First-principles data

Compound & Space group & Theory & Remark & Result \\
\hline
iron tin silicide Fe$_3$SnSi & P4/nmm, No. 129 & r2SCAN & the magnetic order is undecided & magnetic moment 1.2 μB per atom \\
Ca$_5$GeP$_2$ & Pnma, No. 62 & r2SCAN & - & crystallographic density D$_x$ 2.64 g/cm3; ΔE vs. competing phases 50 meV atom⁻¹; cohesive energy per atom 3.69 eV per atom \\
tantalum iron boride Ta$_2$FeB$_2$ & P4/mbm, No. 127 & r2SCAN & - & largest local moment 2.19 μ_B; J$_s$ 0.00 T; Fermi-level spin polarization magnitude 0.00 %; energy by which FM order is favored over the best competing order -52 meV per magnetic atom \\
B$_6$C$_2$F$_{12}$ & R$\bar{3}$, No. 148 & rev-vdW-DF2 & - & magnetic moment 0.0 μB per atom \\